First-principles data

We ran r²SCAN+rVV10 on Li5Sr2Al5 [Pmmm] and found that its energy of formation is -0.18 eV/atom.
When Zn3InO4 [I-42m] is calculated with phonons alone in r²SCAN, at 300 K, the mean free path of electrons at 300 K in r2SCAN, with any correction for spin-orbit coupling is 7.2 nm and the phonon-limited resistivity at 300 K is 41.31 μΩ cm.
When α-Zn2V2O7 [C2/c] is calculated with r²SCAN, the change of the mean refractive index with pressure is 17.30 10⁻³ per GPa, the largest stress-optic coefficient is 12.54 per TPa, the largest acousto-optic figure of merit for longitudinal sound is 25.26 10⁻¹⁵ s³/kg and the largest Brillouin figure n⁷p²/ρv is 698.4 10⁻⁹ m² s/kg.
We ran r²SCAN on antiperovskite Fe3NiN and found that its shear modulus is 55 GPa and its Young's modulus is 152 GPa.
When Zr2GeAs3 [P-4m2] is calculated with anisotropic Eliashberg theory in r²SCAN, the superconducting temperature by anisotropic Eliashberg theory in r2SCAN is 1.2 K.
When PrGa [Cmcm] is calculated with r²SCAN, the energy of formation is -0.69 eV/atom.
When SrCaGa4O8 [Imm2] is calculated with Boltzmann equation in r²SCAN, the share of the lattice thermal conductivity that is tunnelling between modes at 300 K by the Boltzmann equation in r2SCAN is 33.14 %, the ratio of the lattice thermal conductivity in r2SCAN at 300 K in the best direction to that in the worst is 1.09, the lattice thermal conductivity in r2SCAN at 300 K in the worst direction is 1.54 W/(m K), the mean width of the phonons, as a share of their frequency, in r2SCAN at 300 K is 5.4 % and the mean lattice thermal conductivity at 300 K by the Boltzmann equation in r2SCAN is 1.62 W/(m K).
When LaBiSb [Cmce] is calculated with r²SCAN+rVV10, for the best-conducting or the mean polarisation (remark: above a zero of ε1 at 1.98 eV that is too damped to count), the energy of the lowest plasmon for the best-conducting or the mean polarisation is 13.93 eV.
When a (131)-oriented BaIn2Te4 surface [Cccm] is calculated with r²SCAN+rVV10, the surface energy is 0.41 J/m2.
When CoGa2O4 [Fd-3m] is calculated with HSE, the computed band gap is 3.57 eV. In the lab, it shows an optical gap of 3.55 eV (spinel, single crystal, pseudo-direct, optical absorption).
We ran r²SCAN+rVV10 on Na2Y2B2TeO10 [P21/c] and found that its energy of formation is -2.69 eV/atom.
When pyrite-type GeN2 [Pa-3] is calculated with r²SCAN, the energy of formation is 0.20 eV/atom.